First-principles data

1. K4GeTe4 (space group P-43n): hybrid DFT (HSE06) calculated band gap 2.5 eV
2. HgGa2Te4 (space group P212121): hybrid DFT (HSE06) calculated band gap 1.2 eV
3. Fe3CoSi4 (space group R3): DFT (r2SCAN) calculated band gap 0.0 eV
4. Ba3TeO6 (barium orthotellurate) (space group P21/c): an optimally tuned hybrid with spin-orbit coupling calculated band gap 5.9 eV